Simulation summary

crystal	symmetry	case	method	result
IrFe3	R-3m	-	SevenNet-l3i5 (machine-learned potential)	volume 11.9 Å³ per atom
monoclinic BiBa2SbO6 (010) surface	-	d_slab = 12.0 Å	HSE06	calculated band gap 2.70 eV
Ga3AlN2P2	R3m	-	PET-OMat-S (machine-learned potential)	elastic constant C44 54.78 GPa; Poisson's ratio (Hill average) 0.259; Vickers hardness (empirical estimate) 8.591 GPa
AlCo6Ge	P4/mmm	neutral Ge on the Al site, supercell size: 32 atoms, reference: pure elements	PBEsol	formation energy 0.47 eV